First-principles data

1. TiSi (Pnma), diffusion of interstitial Au, a > c > b: DFT (r2SCAN) Bader charge of Au (in the lowest state) -1.85 e, magnetic moment of Au (in the lowest state) 0 μB, relaxation volume (in the lowest state) 25.4 Å³, shortest Au-Si distance (in the lowest state) 2.30 Å, shortest Au-Ti distance (in the lowest state) 2.66 Å